DFT results

With r2SCAN, we obtain for AgInTeS (space group I212121) a computed smallest valence-to-conduction band separation at the same k-point of 0.70 eV.